DFT results

bare Mo(110) versus methylated amorphous SiO2 (a model of SiOCH), with 2.8 Si-CH3 and 1.4 OH per nm², initial uptake of tricarbonyl(trimethylenemethane)ruthenium after the inhibitor bis(dimethylamino)dimethylsilane (100 Pa; a layer with a one-molecule gap in each cell wherever it stays, which leaves SiOCH with none), precursor at 10 Pa / transition-state theory on r2SCAN+rVV10 (no better than guessing on published processes) (remark: this method missed its lab check on sticking probabilities; first steps on ideal surfaces, not a film's selectivity; one patch of a glass that a learned potential made; the slab may have a lower form; this approach missed its lab check on selectivity; uptake on Mo(110) may be too high; uptake on SiOCH may be too low) / base-10 logarithm of the uptake rate on Mo(110) relative to SiOCH at 150 °C: 11.0